{"compound": "MgZnGaAl2", "space_group": "I4mm", "system": "Pb substituting for Mg, 1 in 5", "method": "r2SCAN+SOC", "density of states within about 0.4 eV of the Fermi energy [states/eV per atom]": 0.226}
{"compound": "Zr4Co7Ge6", "space_group": "No. 229", "system": "silver incorporated on the zirconium sublattice, 1 out of 8", "method": "DFT (PBEsol)", "density of states within about 0.4 eV of the Fermi energy [states/eV per atom]": 0.511}
{"compound": "Mg3Y3PdGa2", "space_group": "P31m", "method": "rMS-RPBEl", "density of states within about 0.4 eV of the Fermi energy [states/eV per atom]": 0.714}
{"compound": "MgTi2O4", "space_group": "No. 141", "system": "copper incorporated on the magnesium sublattice, 1 out of 4", "method": "r2SCAN+rVV10", "remark": "doubtful: the cells may differ in a second way, such as a distortion that only some of them made, so their differences needn't come from the stated change", "density of states within about 0.4 eV of the Fermi energy [states/eV per atom]": 0.413}